At the PBEsol ΔSCF on r2SCAN+rVV10 geometries level, an F atom (bonded to 2 Hf of the surface) of reacted ClF3 (split into ClF2 (on Hf) and F (on Hf)) on hydroxylated m-HfO2(-111) with terminal and bridging OH coverages of 2.3 and 2.3 nm⁻² (coverage 0.76 per nm²) (remark: not checked against measurements; other products may be lower) shows an EB(F 1s) minus mean EB of the 3 F bonded to Cl in gaseous ClF3 of -3.33 eV.